| crystal | symmetry | system | method | remark | work function [eV] | measured |
|---|---|---|---|---|---|---|
| Ni | Fm-3m | (001) surface, 8.7 Å film | GGA-PBEsol | - | 5.0 | work function 5.22 eV ((001) face) |
| ordered In₀.₅Ga₀.₅Te | R-3m, rhombohedral | (11-20) surface, 6.4 Å thick | r²SCAN | - | 4.5 | - |
| Ru | - | (0001) film, about 9 Å thick | LDA | - | 5.4 | - |
| WSTe | R3m, rhombohedral | two-dimensional (2D) nanosheet, 3-layer-thick film | r2SCAN+rVV10 | doubtful | 6.0 | - |
| TaMoC2 | P-6m2 | (11-20) surface, 7.4 Å film | GGA-PBEsol | - | 4.2 | - |
| alpha-molybdenum digermanide | - | (0 0 1) surface, 8.5 Å thick | GGA-PBEsol | - | 4.0 | - |
| NbMoN₂ | P-6m2, hexagonal | (11-20) surface, 4.3 Å thick | GGA-PBE | - | 3.5 | - |
| Cu₂As | P4/nmm, tetragonal | (0 0 1) surface, 11.9 Å thick | revPBE | - | 4.6 | - |
| WZrSe₄ | - | two-dimensional (2D) nanosheet | AM05 | - | 5.4 | - |
| SrMg | Pm-3m, cubic | (1 1 0) surface, 14.8 Å thick | GGA-PBE | - | 2.8 | - |
| PdNiSn₂ | Pmn2₁, orthorhombic | (1 0 0) surface, 3.9 Å thick | GGA-PBE | - | 4.4 | - |
| FeCoNi | - | (001) film, about 12 Å thick (on the ordered crystal's own axes) | revPBE | - | 4.9 | - |